First-principles data

According to DD-PBE0 on HSE06 geometries, a substitutional boron impurity at the carbon site (B_C) in 4H-silicon carbide (P63mc) (4H polytype, charge 0, spin 1/2, on the quasi-cubic site of C, about C1 symmetry, nucleus: C with 4 Si at 1.89 to 1.91 Å, 3.06 Å from the atom with the most spin, mean of 2 alike) has an isotropic ¹³C hyperfine coupling a of 14.4 MHz, an axial ¹³C hyperfine coupling b (A∥ = a + 2b) of 10.7 MHz and a net spin on the atom (in its Voronoi cell) of 0.097 electrons.